Simulation summary

[DFT (PBEsol)] BaAcO₂Br (I4mm, #107): atomic volume = 24.5 Å^3/atom